formula & case & theory & remark & minimum log10 ratio of the uptake rate on W(110) to that on SiO$_{2}$ at 250 °C & upper end of the range of log10(rate on W(110) / rate on SiO$_{2}$) for uptake at 250 °C \\
\hline
clean W(110) vs. amorphous SiO$_{2}$ with 4.1 OH/nm² & initial uptake of MoOCl4 after the inhibitor acetic acid (100 Pa; a full layer wherever it stays), precursor partial pressure 10 Pa & transition-state theory on r2SCAN+rVV10 (no better than guessing on published processes) & this method missed its lab check on sticking probabilities; first steps on ideal surfaces, not a film's selectivity; one patch of a glass that a learned potential made; the limits are for a further step that takes 1 s or no time; the slab has a lower form; this approach missed its lab check on selectivity; uptake on W(110) is rough & 12.1 & 19.4 \\